Calculated properties

| formula | case | method | remark | ΔE_B(Hf 4f7/2) relative to the substrate line [eV] | Hf 4f7/2 initial-state shift vs. the substrate line [eV] | final-state contribution to the Hf 4f7/2 core-level shift relative to the substrate peak [eV] |
|---|---|---|---|---|---|---|
| hydroxylated m-HfO2(-111) slab with 2.3 singly coordinated and 2.3 bridge-bonded OH groups per nm² of surface | surface Hf atom (bonded to 6 O, and to F of the adsorbate; 1.9 Å below the adsorbate-free surface's top heavy atom) beside intact adsorbed CF4, adsorbed at an areal density of 0.76/nm² | r²SCAN ΔSCF on r²SCAN+rVV10 geometries | its lab check passed, but had no case like this; less sure for a transition metal in a compound | 0.21 | 0.13 | 0.08 |